According to PBEsol, Li3MoI6 (space group Fm-3m, cubic) (pressure: 15 GPa) has a V/N of 24.8 Å³ per atom.
According to PBE+U, TlNiO2F2 (space group P2_1/m, monoclinic) has a lattice parameter a of 5.886 Å, a lattice parameter b of 3.769 Å, a unit cell dimension c of 6.851 Å and an interaxial angle β in the conventional cell of 103.6 deg.